Crystal; Space group; Method; Result
YZrBi; No. 139; r2SCAN+rVV10; "dNN(Zr–Zr) 3.05 Å; dNN(Y–Bi) 3.13 Å; dNN(Zr–Bi) 3.13 Å"
Li2AgNp3S8; No. 160; r2SCAN meta-GGA; "dNN(Li–S) 2.55 Å; dNN(Ag–S) 2.56 Å; dNN(Np–S) 2.65 Å"